Calculated properties

compound  space group  case  functional  remark  result
InGaZnO4 in the amorphous phase  -  O atom (bonded to 1 Ga and 3 Zn; 3.69 Å from the defect) at interstitial H (charge +1; as a hydroxyl; nearest metals Zn at 2.2 Å, Ga at 2.4 Å, In at 2.7 Å, Ga at 2.8 Å and In at 2.9 Å)  r²SCAN  not checked against measurements; a learned potential made the glass; without the cell's charged background, about 0.2 eV higher per unit of positive charge; with the core hole its sign may differ  initial-state O 1s binding-energy shift (relative to its element's mean in the defect-free film) 0.78 eV; initial-state O 1s binding-energy shift (relative to the same atom without the defect) 0.18 eV
α-Al2O3  R-3c  P on Al's site, charge +2, atom: Al with 6 O at 1.81 to 2.24 Å, 3.6 Å from the defect  HSE06 ΔSCF on r²SCAN geometries  such values missed their lab check, which had only other elements  core-level Al 2p binding-energy shift (relative to the perfect crystal) 0.84 eV
fcc Cu(111) / 4 atomic planes of CsCl-type RuAl(110) / fcc Cu(111) junction  -  stack read upward, surface meshes matched 18:8:18 by count, imposed strain up to 1.6%, close-packed rows and the two electrodes each aligned  RPBE  the same calculation in r2SCAN missed its lab check; an idealized interface  work of adhesion (between the RuAl and the upper Cu) 2.44 J/m²
CH3NH2* → CH3* + NH2* on Ru(10-15)  -  -  harmonic transition-state theory on optB88-vdW//rev-vdW-DF2  the same calculation in rev-vdW-DF2 missed its lab check on barriers  log10 of the forward rate constant in s⁻¹ (200 °C) -4.1; log10 of the forward rate constant in s⁻¹ (300 °C) -1.1; log10 of the forward rate constant in s⁻¹ (400 °C) 1.0; log10 of the backward rate constant in s⁻¹ (300 °C, per site at unit coverages) -10.0; log10 of the reaction probability per collision from the gas (300 °C) -4.3